an isolated system of one neutral silicon atom and one neutral niobium atom (lowest-lying state found, measured from the free-atom dissociation limit) was studied in scalar-relativistic PBE0 (remark: not checked against measurements), where its interaction energy (1.8 Å apart) equals 0.090 eV and its interaction energy (2 Å apart) equals -1.999 eV.
an isolated pair of neutral F and Xe atoms (lowest electronic state found, head-on collision, by centre-of-mass energy) was studied in scalar-relativistic r²SCAN (remark: not checked against measurements), where its distance of closest approach (at 1000 eV) equals 0.4916 Å and its distance of closest approach (at 3000 eV) equals 0.3238 Å.
S on the O site in monoclinic hafnium dioxide in #14 (O site, CN = 3 (Hf), d_avg = 2.08 Å, M = 0 μB (q = +4), 1 μB (q = +3), metastable at q = +3) was studied in HISS (remark: it has rearranged away from the named sites; the same atoms are lower as another defect; one charge is never the lowest (negative U)), where its mass-weighted displacement ΔQ between the charge states (+4/+3) equals 5.41 amu^½ Å and its largest displacement of an atom between the charge states (+4/+3) equals 0.59 Å.
The reaction Si* + Hdmae(g) → Si(dmae)* + H* (on O) (dmae = 2-dimethylaminoethoxide) at a top Si atom (originally bonded to 4 O) on amorphous SiO2 with a free OH coverage of 1.4 per nm² (surface unit cell of 1.45 nm²) was studied in RPBE//r²SCAN+rVV10 (remark: not checked against measurements; one patch of a glass that a learned potential made; the site is in a strained three-membered ring; the surface is metastable, as it has a lower form), where its reaction energy of the ligand's uptake equals -1.23 eV.